formula, symmetry, experimental value, theory, ε_s
trigonal Ca2Ga2Se2S3, P-3m1, -, r2SCAN and r2SCAN+rVV10, 10
cubic PtS2, Fd-3m, -, DFT-r2SCAN, 12
SiSe2, P21/c, -, r2SCAN and r2SCAN+rVV10, 7
monoclinic CaAlH5, P2_1/c, -, DFT-r2SCAN, 11
cubic Ag3NbTe4, P-43m, -, r2SCAN and r2SCAN+rVV10, 8
orthorhombic BiCr2SbO8, Cmmm, -, r2SCAN+U and HSE06, 12
trigonal TaNbVO6, P-31c, -, r2SCAN+U and HSE06, 171
monoclinic Cu2CdGeSeS3, Cm, -, DFT-r2SCAN, 12
triclinic CrTiO3, P1, -, r2SCAN+U and HSE06, 14
α-Mg2P2O7, -, "static permittivity 6.1 (α, ceramic, at microwave frequency)", DFT-r2SCAN, 7
monoclinic HfCl4, P2/c, -, r2SCAN and r2SCAN+rVV10, 6
orthorhombic Ca3SeS2, Immm, -, DFT-r2SCAN, 11
Mg2SnSiAs4, I-4, -, r2SCAN and r2SCAN+rVV10, 12
monoclinic Cs2Li3I5, C2/m, -, r2SCAN and r2SCAN+rVV10, 9
delafossite AgCrO2, R-3m, -, r2SCAN+U and HSE06, 9
hexagonal Ba3(BO3)(PO4), P6_3mc, -, DFT-r2SCAN, 12